Simulation summary

## fluorite-type CoSi2 (space group Fm-3m)
r²SCAN results
density: 5.08 g/cm³
energy above competing phases: -78 meV/atom
states at Fermi level: 0.32 per eV per atom
measured: density = 4.9 g/cm³ (300 K)